Simulation summary

At the GGA-PBE level, the neutral H interstitial (H_i) in tetragonal LaC2 [I4/mmm] (supercell of 24 atoms) shows a largest shift of a host atom of 0.067 Å.
According to r²SCAN, the neutral N interstitial (N_i) in Ti8C5 (titanium carbide) [R-3m] (supercell of 26 atoms) has a largest shift of a host atom of 0.099 Å.
According to GGA-PBEsol, the neutral H interstitial (H_i) in zinc blende CdSe [F-43m] (supercell of 32 atoms) has a largest shift of a host atom of 0.694 Å.
At the r²SCAN level, the neutral C interstitial (C_i) in Ti8N5 (titanium nitride) [P-4m2] (supercell of 26 atoms) shows a largest shift of a host atom of 2.897 Å.
At the GGA-PBEsol level, a neutral Tl self-interstitial (Tl_i) in AlTlPAs [P3m1] (supercell of 36 atoms) shows a largest shift of a host atom of 0.515 Å.
At the GGA-PBEsol level, a neutral O self-interstitial (O_i) in ZnSiO3 [C2/m] (supercell of 30 atoms) shows a largest shift of a host atom of 0.474 Å.
According to GGA-PBE, a neutral Nb self-interstitial (Nb_i) in TaNb3C4 (tantalum niobium carbide) [P-6m2] (supercell of 32 atoms) has a largest shift of a host atom of 0.162 Å.
At the r²SCAN level, a neutral P self-interstitial (P_i) in B2PAs [P-4m2] (supercell of 32 atoms) shows a largest shift of a host atom of 0.976 Å.
According to GGA-PBEsol, the neutral H interstitial (H_i) in ZrN (zirconium nitride) [P6_3/mmc] (36-atom supercell at +0.8% (0001) epitaxial strain) has a largest shift of a host atom of 0.044 Å.
At the PBE+D3(BJ) level, a neutral S interstitial in 2H-MoS2 [P63/mmc] (24-atom cell) shows a largest shift of a host atom of 0.961 Å.
At the GGA-PBE level, a neutral Bi interstitial in CaAg4Bi2 [R-3m] (28-atom cell) shows a largest shift of a host atom of 1.996 Å.
At the r²SCAN level, a neutral Na self-interstitial (Na_i) in Na4SeSO8 [F222] (supercell of 28 atoms) shows a largest shift of a host atom of 0.424 Å.
According to GGA-PBEsol, a neutral O vacancy (V_O) (site 1 of 4) in Sn2GeSiO8 [Cmm2] (supercell of 24 atoms) has a largest shift of a host atom of 0.587 Å.
At the GGA-PBEsol level, the neutral H interstitial (H_i) in NiB (nickel boride) [Cmcm] (supercell of 24 atoms) shows a largest shift of a host atom of 0.063 Å.
At the GGA-PBEsol level, the neutral Cu interstitial (Cu_i) in Al5N2P2As [R3m] (supercell of 30 atoms) shows a largest shift of a host atom of 1.296 Å.
According to PBE+D3(BJ), the neutral O interstitial (O_i) in WNbS2Se2 [P-6m2] (supercell of 24 atoms) has a largest shift of a host atom of 0.121 Å.